First-principles data

[r2SCAN+rVV10] (101) surface of α-cristobalite SiO2 with 4.9 Q³ silanols/nm², band of the Si-O stretch of OH bonded to Si (mixed with the motion of the slab's own bonds; bend of OH bonded to Si; the lower in wavenumber of 2 such; one mode per cell) at the reacting site before the step Zn-O-H* + Hf(NMe2)4 → Zn-O-Hf(NMe2)3* + HNMe2 (earlier: ZnMe2 binds at O-H and loses Me as CH4, then H2O replaces the grafted group's Me with OH, releasing CH4), 1.6 nm² surface cell: average length of the bonds undergoing the stretching vibration = 1.628 Å, Cartesian force constant of the bonded pair projected onto the bond axis = 26.6 eV/Å², contribution of the assigned motion to the band = 66 %